Q: What does LDA give for Y4LaAl5 [P4/mmm]?
A: The D(E) averaged from about 0.2 eV below to about 0.2 eV above EF is 0.375 states/eV per atom.

Task: estimate the r2SCAN+rVV10 result for In₂AlNAs₂ [I-4m2].
Answer: volume per atom 21.6 Å3/atom